First-principles data

When a free-standing (100) film of 6 cation layers cut from antipolar orthorhombic (Pbca) HfO2 (indexed on a 10.0 × 5.2 × 5.0 Å cell, at -3% biaxial strain, bare) is calculated with r2SCAN+rVV10 (remark: not checked against measurements; it may have no barrier to the lower form; only metastable), the in-plane polar displacement of cations relative to anions at the film centre (magnitude) is 0.214 Å and the magnitude of the out-of-plane cation–anion polar displacement at the film center is 0.005 Å.

When a free-standing (111) film of 5 cation layers cut from non-polar orthorhombic (Pbcn) Hf0.5Zr0.5O2 (indexed on a 4.9 × 5.7 × 5.2 Å cell, Hf and Zr in alternate planes, at -1.5% biaxial strain, bare) is calculated with r2SCAN+rVV10 (remark: not checked against measurements; it may have no barrier to the lower form; only metastable), the in-plane polar displacement of cations relative to anions at the film centre (magnitude) is 0.046 Å and the mid-film polar displacement δ_z (cations relative to anions, z toward the positive face) is 0.001 Å.